Calculated properties

| Formula | Symmetry | System | Method | Remark | Result |
|---|---|---|---|---|---|
| the reaction Ru(cymene)(tmm)* → Ru(cymene)* + tmm* on Ru(0001) precovered with 1.9 tmm per nm² | - | 1.59 nm² cell, cymene: p-cymene, tmm: trimethylenemethane | RPBE//rev-vdW-DF2 | only an estimate, as no saddle converged | energy of the transition state relative to the gas-phase reactant 3.89 eV |
| amorphous oxide of In and Zn in the atomic ratio 5:1 | - | O atom (bonded to 4 In; 2.50 Å from the defect) at an O vacancy holding one H (charge -1; as H on metal; the missing O was bonded to 4 In; nearest metals In at 2.0 Å, In at 2.2 Å, In at 2.3 Å, In at 2.4 Å and Zn at 3.3 Å) | DFT (r2SCAN) | such values missed their lab check; a learned potential made the glass; it may ionize in a larger cell; metals trap two of the electrons, and in HSE06 such forms are almost never as stable as charge +1 | quadrupole coupling C_Q of ¹⁷O 1.84 MHz; field-gradient asymmetry η 0.41 |
| F⁻-mediated splitting of Si(GeH$_3$)(OH)$_2$-GeH$_3$ (SiGe model cluster) at its Si–Ge bond under aqueous conditions | - | 4 further explicit waters, etchant at 1 mol/L, associative path | PBE0-D3(BJ)/SMD//B3LYP-D4 | this method missed its lab check | Gibbs energy of the reactant complex relative to the separated reactants (25 °C) 3.7 kJ/mol; Gibbs energy of the first transition state relative to the separated reactants (Si-F forms, 25 °C) 35.9 kJ/mol; Gibbs energy of the first intermediate relative to the separated reactants (adduct, 25 °C) 23.6 kJ/mol; Gibbs energy of the second transition state relative to the separated reactants (Si-Ge breaks, 25 °C) 29.1 kJ/mol; Gibbs energy of the second intermediate relative to the separated reactants (with the bond broken and a new group on the center, 25 °C) 3.4 kJ/mol; Gibbs energy of the third transition state relative to the separated reactants (H transfer, 25 °C) 13.3 kJ/mol |
| PH$_3$* → PH$_2$* + H* on Al/Cu-terminated θ-CuAl$_2$(101) | - | - | harmonic transition-state theory on rev-vdW-DF2 | this method missed its lab check on barriers | log10 of the forward rate constant in s⁻¹ (200 °C) 6.1; log10 of the forward rate constant in s⁻¹ (300 °C) 7.3; log10 of the forward rate constant in s⁻¹ (400 °C) 8.1; log10 of the backward rate constant in s⁻¹ (300 °C, per site at unit coverages) 3.4; log10 of the reaction probability per collision from the gas (300 °C) -3.6 |
| gas-phase protolysis Ru(C2H5)Cp(CO)2 + CH3OH → Ru(CH3O)Cp(CO)2 + C2H6 | - | - | ωB97X-D3(BJ) | - | transition-state entropy at 298 K and 1 bar (relative to the separated reactants, singlet path, step 2 of 2) -141.3 J/(mol K); zero-point contribution to the transition-state enthalpy (relative to the separated reactants, singlet path, step 2 of 2) 1.8 kJ/mol |
| shorted MIM structure with TiN(001) plates and a (001)-oriented P4mm PbZr$_{0.5}$Ti$_{0.5}$O$_3$ insulator | - | 16 cation planes thick, ending in (Zr,Ti)O2 below and PbO above, ordered alloy, rock-salt TiN strained to fit the film, abrupt single-domain model, polarized toward the top interface | PBEsol on r²SCAN+rVV10 geometries | not checked against measurements; the electrode is strained by up to 5.5%; sensitive to spin; a band edge may be pinned at the Fermi level | out-of-plane electric field in the film (negative if it opposes the polarization) 0.0 MV/cm |
| layer of (001)-oriented m-HfO$_2$ with an amorphous SiO$_2$ underlayer | - | O atom (bonded to 2 Si at 1.61 to 1.62 Å with an angle of 129°; 4.8 Å from the defect's centre; 6.1 Å into the amorphous SiO2 from the other interface) at interstitial H (charge -1; 5.2 Å into the amorphous SiO2 from the interface) in a stack | r²SCAN ΔSCF on HSE06 geometries | atoms' shifts narrowly missed their lab check; one small model of the interface | core-level O 1s binding-energy shift (relative to the same atom without the defect) -0.53 eV |
| monoclinic ZrO$_2$ | - | barium-for-zirconium substitution, net spin 2 μB at charge +2 and 1 μB at charge +1 | HISS | the same atoms are lower as another defect; from an extrapolated curve; such barriers missed their lab check, and real ones can be far lower | classical capture barrier from the configuration-coordinate curves (electron capture at charge +2) 1.88 eV; Marcus capture barrier (electron capture at charge +2) 2.19 eV |
| zinc-blende ZnS | No. 216 | zinc-site vacancy, net spin 1 μB at charge -1 and 0 μB at charge -2 | HISS | one charge is never the lowest (negative U); such values missed their lab check | emission width at 0 K (electron capture at charge -1) 0.27 eV; emission width at 0 K (hole capture at charge -2) 0.20 eV |
| bixbyite In$_2$O$_3$ | No. 206 | silicon-for-indium substitution next to a silicon-for-indium substitution, charge +2, C1 symmetry, local vibrational mode: the 2nd highest of 8 found about its light atoms, mainly a stretch of O-Si | DFT (r2SCAN) | further local modes may be missing | share of the mode's kinetic energy (on an O 1.67 Å from the defect's Si) 0.40; share of the mode's kinetic energy (on the defect's Si with the longer distance to its nearest O) 0.33; share of the mode's kinetic energy (on an O 1.66 Å from the defect's Si) 0.09; share of the mode's kinetic energy (on the defect's Si with the shorter distance to its nearest O) 0.06; share of the mode's kinetic energy (on an O 1.68 Å from the defect's Si) 0.05; share of the mode's kinetic energy (on an O 1.71 Å from the defect's Si) 0.03 |
| clean rutile GeO$_2$ (110) surface | - | ordered monolayer of the amine C6H7N (R-NH2 → RNH2*, R = phenyl), 3.74 molecules per nm², 2 per cell | optB88-vdW on rev-vdW-DF2 geometries | not checked against measurements; sensitive to the slab's thickness; not every molecule is bonded to the surface | reaction energy per molecule (from the uncoated surface and the gas, negative if favourable) -1.82 eV |
| Mo | No. 229 | cleavage along a (100) plane doped with Bi at Mo sites, 2.52 Bi per nm² or 1 per 4 primitive cells of the plane, neutral cell, cut between atomic planes 1.58 Å apart | DFT (r2SCAN) | not checked against measurements; r2SCAN probably overstates the clean faces' magnetism | relaxed work of separation (both faces together) 4.99 J/m² |
| Ge(111)-2×2 adatom surface, otherwise clean | - | reaction Br* + H* → HBr(g) (recombinative desorption) at an adatom and the nearest rest atom (Ge-Br and Ge-H), 1.66 nm² cell | rev-vdW-DF2//r²SCAN+rVV10 | r2SCAN+rVV10 missed its lab check on barriers; no saddle was found | activation barrier 1.32 eV |
| protolysis of Al(N(CH$_3$)$_2$)3 by PH$_3$ in the gas phase, giving Al(N(CH$_3$)$_2$)2(PH$_2$) and HN(CH$_3$)$_2$ | - | - | transition-state theory with Eckart tunneling on ωB97M-V//ωB97X-D3(BJ) | this method missed its lab check on rates | log10 of the reaction probability per collision (100 °C, high-pressure limit) -13.0; log10 of the reaction probability per collision (200 °C, high-pressure limit) -11.1; log10 of the reaction probability per collision (300 °C, high-pressure limit) -9.8; log10 of the reaction probability per collision (400 °C, high-pressure limit) -8.9 |
| RuF5* → RuF4* + F* on H-precovered, Al-terminated RuAl(100) (14.9 H/nm²) | - | 1.07 nm² cell | RPBE//rev-vdW-DF2 | the layer rearranges into a higher form than its reference, and a lower one may exist; any barrier to entering the layer is left out | energy of the transition state relative to the gas-phase reactant -7.24 eV |
| ZrSiO$_4$ | No. 141 | hydrogen interstitial next to an yttrium-for-zirconium substitution, charge -1, spin 1/2, about C1 symmetry, nucleus: O with 1 Si at 1.61 Å and 2 Zr at 2.18 to 2.20 Å, 2.2 Å from the atom with the most spin | DD-PBE0 on HSE06 geometries | this charge is never the stable one; the sign means little, as η is near 1 | quadrupole coupling eQVzz/h of ¹⁷O -2.73 MHz |
| InGaZnO$_4$ (amorphous, 6.9 surface OH per nm²) | - | surface Ga atom (bonded to 4 O; 4.7 Å below the adsorbate-free surface's top heavy atom) beside the adsorbed product of the step O-Sn(OMe)3* + H2O → O-Sn(OH)(OMe)2* + MeOH (earlier: Sn(OMe)4 monomer binds at O-H and loses OMe as MeOH), coverage 0.86 per nm² | r²SCAN ΔSCF on r²SCAN+rVV10 geometries | its lab check passed, but had no case like this; one small patch, and a learned potential made the glass; the surface is metastable, as it has a lower form; the product may have lower forms | core-level Ga 2p3/2 binding-energy shift (relative to the substrate's own line) -0.05 eV; initial-state part of the Ga 2p3/2 shift (relative to the substrate's own line) -0.15 eV; final-state (screening) part of the Ga 2p3/2 shift (relative to the substrate's own line) 0.10 eV |
| bare InP(110) | - | band of the antisymmetric N-C stretch of CH3 bonded to N (one mode per cell) at the reacting site after the step SiMe3(NMe2) → SiMe3* + NMe2*, 1.5 nm² cell | rev-vdW-DF2 | not checked against measurements; the product may have lower forms | infrared intensity (per cell, field normal to the surface) 0.7 km/mol |
| bare Cu2O(111) | - | C atom (in C6H16NSi; bonded to H, N and 2 C; one of 2 alike) of reacted SiH3(NiPr2) (split into C6H16NSi (on Cu and O) and H (on Cu)), coverage 0.81 per nm² | r²SCAN ΔSCF on r²SCAN+rVV10 geometries | not checked against measurements; another termination may be more stable; the surface is metastable, as it has a lower form; includes a rearrangement of the slab; other products may be lower; less sure, as electrons probably drifted into a level that the hole pulls down | core-level C 1s binding-energy shift (relative to C bonded to H, N and 2 C in gaseous SiH3(NiPr2)) 0.09 eV; final-state (screening) part of the C 1s shift (relative to C bonded to H, N and 2 C in gaseous SiH3(NiPr2)) -1.43 eV |
| hydroxylated hexagonal La$_2$O$_3$(0001) (10.0 OH/nm²) | - | Cl atom (bonded to La of the surface; accepting 3 H bonds from O) of reacted Cl2 (split into 2 × Cl (on La)), coverage 0.83 per nm² | PBEsol ΔSCF on r²SCAN+rVV10 geometries | not checked against measurements; one of several forms of this termination; the surface is metastable, as it has a lower form; other products may be lower; a little less sure, as it converged slowly | core-level Cl 2p3/2 binding-energy shift (relative to Cl bonded to Cl in gaseous Cl2) -6.73 eV |
| thermal ALD recipe for Ir on Ir(100) (Ir(acac)3 dose, purge, H$_2$ dose, purge) | - | doses: 10 Pa for 2 s then 100 Pa for 10 s, with 5 s purges, acac: acetylacetonate | a mean-field microkinetic model on r²SCAN+rVV10//rev-vdW-DF2 (worse than guessing on published processes) | this model missed its lab check; the model has no sink for the precursor's carbon, so any that stays limits growth; saturation is unsure, as dense layers rebuild the surface; no growth of Ir; that may be false, as this functional puts deposition too far uphill | net Ir growth per cycle (100 °C) 0.00 atoms/nm²; net Ir growth per cycle (200 °C) 0.0053 atoms/nm² |
| OH on clean InAs(110) | - | coverage 0.64 per nm², intact | ωB97M-V//r²SCAN+rVV10 | the same calculation in r2SCAN+rVV10 missed its lab check | adsorption energy (negative if bound) -2.11 eV |
| (CH3)2NNH2/Rh(111) precovered with hfac at a density of 1.3 nm⁻² | - | 1.57 nm² cell, hfac: hexafluoroacetylacetonate | RPBE//rev-vdW-DF2 | the same calculation in rev-vdW-DF2 missed its lab check on clean surfaces | adsorption energy (negative if bound) -0.83 eV |
| gaseous TiCl4(CO) | - | name: carbonyltetrachlorotitanium | G0W0@ωB97X-D3(BJ)//ωB97X-D3(BJ) | not checked against measurements | binding energy of occupied level 7 (counted from the highest, with levels of like energy grouped) 15.8 eV; binding energy of occupied level 8 (counted from the highest, with levels of like energy grouped) 17.6 eV; binding energy of occupied level 9 (counted from the highest, with levels of like energy grouped) 20.5 eV; binding energy of occupied level 10 (counted from the highest, with levels of like energy grouped) 25.0 eV; binding energy of occupied level 11 (counted from the highest, with levels of like energy grouped) 25.5 eV; binding energy of occupied level 12 (counted from the highest, with levels of like energy grouped) 36.6 eV |